With PBE, we obtain for a neutral missing indium atom (v_{In}) in indium gallium oxide (InGaO₃) (P6₃/mmc) (calculated in a cell of 30 atoms) a mean outward shift of the defect site's first shell of neighbours of 0.253 Å and a largest shift of a host atom of 0.254 Å.
Calculations on the (010) facet of orthorhombic LiInSe₂ (12.8 Å thin film) with PBE yield an electron affinity of 4.25 eV.
Calculations on Cu substituting for Fe in Ni3Fe (I4/mmm) (20% Cu) with r2SCAN yield a density of states within about 0.4 eV of the Fermi level of 0.823 states/eV per atom, a spin polarisation near the Fermi level of -65.12 %, a net spin moment of the cell of 21.98 μB and a largest spin moment on one atom of 3.083 μB.
With r2SCAN, we obtain for a neutral missing boron atom (v_{B}) (next to 6 B) in rhombohedral B₄C (R-3m) (C-rich environment, 60 atoms per supercell) a defect formation energy of 5.41 eV.
With PBEsol, we obtain for the (11-20) surface of LiCuClBr (P3m1) (7.8 Å film) an ionization energy of 5.32 eV.
With PBE, we obtain for ordered Sr₀.₇₅Ca₀.₂₅Mg₂ (P3m1) (remark: doubtful: it includes the strain energy of another functional's geometry) an energy of formation of -0.14 eV/atom.
With PBEsol, we obtain for the (10-10) facet of ordered Mg₀.₅Zn₀.₅Se (R-3m) (4.4 Å thin film) a work function of 4.40 eV.
With r2SCAN, we obtain for Sn2Ge2Hf3SiO16 (Pmm2) an energy of mixing from SnGeSi2O8 and SnGeHf2O8 in the Imm2 structure of 38.76 meV/atom.